DFT results

Compound & Space group & Method & Mean distance from Co to its 6 nearest neighbours [Å] \\
\hline
Co2Sb2PS & Pm & GGA-PBEsol & 2.369 \\